Simulation summary

1. NaPSe3 (P-1): DFT (PBEsol) mean electron mass 0.63 electron masses
2. Lu4O14TiZr3 (R-3m): r2SCAN meta-GGA mean electron mass 0.69 electron masses
3. As2Ge3P (C2/m): PBEsol+D3(BJ) (remark: doubtful) mean electron mass 0.16 electron masses
4. AlAs3In2 (Cmc2_1): TASK mean electron mass 0.10 electron masses
5. ScMoO4F (C2/m): r²SCAN+D3(BJ) (remark: doubtful: it relaxed to a cell whose proportions differ from the given one's by over 8%) mean electron mass 1.79 electron masses
6. Al3As2GaIn2P4 (Cm): MVS (remark: doubtful) mean electron mass 0.35 electron masses
7. Cs2KMg2Te4Tl (Cm): EV93 mean electron mass 0.46 electron masses
8. Cl6FeFr2Na (Fm-3m): r2SCAN meta-GGA (remark: doubtful) mean electron mass 4.05 electron masses